Calculated properties

DD-PBE0 on HSE06 geometries gives the Y_Zr-Cl_O associate in monoclinic zirconium oxide (charge +1, spin 1/2, on the O site with 3 Zr at a mean 2.09 Å, about C1 symmetry, nucleus: Zr with 6 O at 2.04 to 2.23 Å and 1 Cl at 2.57 Å, 4.92 Å from the atom with the most spin) (remark: this charge is never the stable one; the isotropic part lacks core polarization) a ⁹¹Zr dipolar hyperfine term T (A∥ = a_iso + 2T) of -3.56 MHz.
PBEsol on HSE06 geometries gives the W_Hf-Al_Zr associate in ordered Hf₀.₅Zr₀.₅O₂ [#7] (polar orthorhombic phase, Hf and Zr in alternate (001) planes, charge -2, spin 3/2, about C1 symmetry, nucleus: Zr with 7 O at 2.05 to 2.24 Å, 3.42 Å from the atom with the most spin) (remark: hardly checked against measurements for such a metal; the isotropic part lacks core polarization) a ⁹¹Zr dipolar hyperfine term T (A∥ = a_iso + 2T) of 0.30 MHz.